* rock-salt HgTe (Fm-3m): LDA total DOS at the Fermi energy 0.529 states/eV per atom, average electron speed at the Fermi level 9.231 10⁵ m/s
* Ta3Ni3Ge2Si (P-6): PBE total DOS at the Fermi energy 0.833 states/eV per atom
* Nb1 Ta5 (P2/m), uniaxial strain ∥ [001]: +2.4%: PBEsol total DOS at the Fermi energy 1.250 states/eV per atom, strain energy per atom 5.611 meV per atom, σ (uniaxial, tension positive) 4.315 GPa
* Ca1 Ga5 (F-43m), under an applied pressure of 1 GPa: PBE total DOS at the Fermi energy 0.596 states/eV per atom
* C1 N1 Ti1 W1 (P-3m1), +0.75% isotropic strain within the (0001) plane: PBEsol total DOS at the Fermi energy 0.687 states/eV per atom, strain energy per atom 1.688 meV per atom, half-trace of the in-plane stress tensor (compression negative) 3.740 GPa
* ZrMoP (P-62m), +1.6% biaxial strain in the (0001) plane: PBEsol total DOS at the Fermi energy 0.428 states/eV per atom, strain energy per atom 9.656 meV per atom, half-trace of the in-plane stress tensor (compression negative) 6.258 GPa
* Mn6AuGaC2 (P4/mmm): PBE total DOS at the Fermi energy 0.623 states/eV per atom, spin polarization near EF -55.13 %, largest atomic spin magnetic moment 2.647 μB
* Ge1 S2 Se1 Sn2 Te3 (P3m1), at the lattice parameters of Sn2PtTe3S2Se: LDA total DOS at the Fermi energy 0.530 states/eV per atom